First-principles data

Task: estimate the hybrid DFT (HSE06) result for a C dopant on a N site neighboring a H interstitial defect (C$_{\mathrm{N}}$–H$_{\mathrm{i}}$) in β-trisilicon tetranitride (P6$_{3}$/m, hexagonal).
Answer: ε(+2/0) − E$_{v}$ 0.07 eV, E$_{c}$ − ε(+2/0) 5.70 eV, ε(0/−2) − E$_{v}$ 4.60 eV and E$_{c}$ − ε(0/−2) 1.18 eV

Task: estimate the hybrid DFT (HSE06) result for a Si-on-C antisite defect neighboring a Ti dopant on a Si site (Si$_{\mathrm{C}}$–Ti$_{\mathrm{Si}}$) in 4H-carborundum.
Answer: ε(+3/+1) − E$_{v}$ 0.27 eV, E$_{c}$ − ε(+3/+1) 2.87 eV, ε(+1/0) − E$_{v}$ 0.69 eV, donor ionization energy (+1/0) 2.45 eV, acceptor ionization energy (0/−1) 2.92 eV and E$_{c}$ − ε(0/−1) 0.22 eV

Q: What does hybrid DFT (HSE06) give for a Sr dopant on a Cs site (Sr$_{\mathrm{Cs}}$) in Cs$_{3}$IO$_{5}$ (Cmcm, orthorhombic) (8e site (0.27, 0, 0))?
A: The ε(+1/0) − E$_{v}$ is 2.89 eV, the donor ionization energy (+1/0) is 1.09 eV, the acceptor ionization energy (0/−1) is 3.11 eV and the E$_{c}$ − ε(0/−1) is 0.87 eV.

Q: What does r2SCAN with HSE06 band edges give for the W vacancy (V$_{\mathrm{W}}$) in Ba$_{3}$W$_{2}$O$_{9}$ (R-3c, rhombohedral) (remark: further charges may be stable)?
A: The ε(−2/−3) − E$_{v}$ is 3.23 eV, the E$_{c}$ − ε(−2/−3) is 1.78 eV, the ε(−3/−4) − E$_{v}$ is 3.50 eV, the E$_{c}$ − ε(−3/−4) is 1.51 eV, the ε(−4/−6) − E$_{v}$ is 3.57 eV and the E$_{c}$ − ε(−4/−6) is 1.44 eV.

Q: What does hybrid DFT (HSE06) give for a F dopant on a S site (F$_{\mathrm{S}}$) in NaCl-type strontium monosulfide?
A: The ε(+1/0) − E$_{v}$ is 3.39 eV and the donor ionization energy (+1/0) is 0.05 eV.

Q: What does hybrid DFT (HSE06) give for a C dopant on a N site neighboring the B vacancy (C$_{\mathrm{N}}$–V$_{\mathrm{B}}$) in zincblende boron nitride (remark: C_N–v_B can rearrange into a lower defect)?
A: The acceptor ionization energy (0/−1) is 2.07 eV, the E$_{c}$ − ε(0/−1) is 3.72 eV, the ε(−1/−2) − E$_{v}$ is 2.69 eV and the E$_{c}$ − ε(−1/−2) is 3.11 eV.

When Si (Fd-3m) is measured, the defect level below the conduction band is 0.1 eV (for K, donor, interstitial, ion-implanted, annealed 670 C) and the defect level below the conduction band is 0.1 eV (for K, donor, interstitial, implanted, annealed 670 C).
Task: estimate the DD-RSH-CAM result for interstitial K in diamond cubic Si (Fd-3m).
Answer: ε(+1/0) − E$_{v}$ 1.06 eV and donor ionization energy (+1/0) 0.03 eV

Task: estimate the hybrid DFT (HSE06) result for Se on Bi's site in orthorhombic Bi2Se3 (Pnma) (site 4c at 0.01 0.25 0.17).
Answer: ε(+1/−1) − E$_{v}$ 0.74 eV and E$_{c}$ − ε(+1/−1) 0.79 eV

Task: estimate the DD-RSH-CAM result for Tm on Na's site in NaLi3SiO4 (I41/a) (remark: further charges may be stable; 4f levels left out).
Answer: ε(+2/+1) − E$_{v}$ 7.00 eV, E$_{c}$ − ε(+2/+1) 2.23 eV, ε(+1/0) − E$_{v}$ 7.54 eV and donor ionization energy (+1/0) 1.69 eV

Q: What does hybrid DFT (HSE06) give for P on Si's site in tetragonal SiS2 (I-42d) (remark: further charges may be stable)?
A: The ε(+1/−1) − E$_{v}$ is 2.72 eV and the E$_{c}$ − ε(+1/−1) is 1.49 eV.

Task: estimate the DD-RSH-CAM result for a K dopant on a Ba site (K$_{\mathrm{Ba}}$) in BaSi$_{4}$O$_{9}$ (P321, trigonal) (remark: further charges may be stable).
Answer: acceptor ionization energy (0/−1) 2.22 eV and E$_{c}$ − ε(0/−1) 6.49 eV

Q: What does r2SCAN with HSE06 band edges give for the Os vacancy (V$_{\mathrm{Os}}$) in OsSbSe (P2$_{1}$/c, monoclinic) (remark: further charges may be stable)?
A: The acceptor ionization energy (0/−1) is 0.88 eV, the E$_{c}$ − ε(0/−1) is 0.91 eV, the ε(−1/−2) − E$_{v}$ is 0.99 eV, the E$_{c}$ − ε(−1/−2) is 0.80 eV, the ε(−2/−3) − E$_{v}$ is 1.43 eV and the E$_{c}$ − ε(−2/−3) is 0.36 eV.